DFT results

compound & symmetry & system & method & remark & result \\
\hline
Pu3Si2 & P4/mbm & - & HSE & - & density of states within about 0.2 eV of the Fermi energy 0.640 states/eV per atom; spin polarisation near the Fermi level 44.88 %; highest spin magnetic moment among all atomic sites 5.369 Bohr magnetons \\
γ-SeO2 & - & - & HSEsol & - & theoretical band-gap energy 5.0 eV \\
Hf2TaCo9 & R-3m & - & r²SCAN & - & density of states within about 0.4 eV of the Fermi energy 1.312 states/eV per atom \\
MnCu5P & P4/mmm & - & HSE & doubtful: it includes the strain energy of another functional's geometry & E_f 0.0 eV per atom \\
RuPd2NiSi4 & Pm & uniaxial [010] strain of +0.5% & r²SCAN & - & volume per atom 14 Å³ per atom \\
Sn2SiSe3S & Cm & Cm order with 39% unlike pairs & MACE-MPA-0 (machine-learned potential) & - & energy relative to the Cm ordering with 56% unlike pairs 0.840 meV/atom \\
Co4PdPt3 & P-6m2 & - & GGA-PBEsol & - & volume per atom 13 Å³ per atom \\
La2TiZnAs2O2 & P-4m2 & lattice fixed to that of La2TiZnSb2O2 & GAM & - & density of states within about 0.2 eV of the Fermi energy 0.931 states/eV per atom \\
SrTiV2O8 & P-3m1 & biaxially strained by +1.2% in the (11-20) plane & GGA-PBEsol & - & volume per atom 15 Å³ per atom \\
Ni6In2BiSb & P-6m2 & - & MACE-MPA-0 (machine-learned potential) & without LO-TO splitting & maximum zone-center phonon frequency (no LO-TO splitting) 244 cm⁻¹ \\
Sr2RuS4 & I4/mmm & at 1 GPa & vdW-DF-cx & - & density of states within about 0.2 eV of the Fermi energy 0.680 states/eV per atom \\
ZrTl6 & Fm-3m & - & PET-MAD-S 1.6 (machine-learned potential) & - & polycrystalline longitudinal elastic wave velocity vl 2.599 km/s; transverse sound velocity vt of the polycrystalline aggregate 1.397 km/s; ΘD (elastic) 153.5 K \\